| crystal | space group | functional | remark | electron effective mass [m₀] |
|---|---|---|---|---|
| SrPb3Se4 | Cmmm | DFT-PBEsol | doubtful | 0.13 |
| cubic Na₇LiTe₄ | P4̄3m, cubic | EV93 | - | 0.26 |
| Ba2SrB2O6 | C2/m | DFT-PBEsol | - | 0.61 |
| InAsO4 | I-4 | DFT-PBEsol | - | 0.52 |
| GdMoN3 | Cmcm | DFT-PBEsol | - | 0.78 |
| monoclinic As₃PTe₆ | Cm, monoclinic | HSE06+D3(BJ) | - | 0.14 |
| MgSnPAs | Cc | LAK | - | 0.15 |
| tetragonal MnZnS₂ | P4̄m2, tetragonal | r²SCAN+rVV10 | - | 0.27 |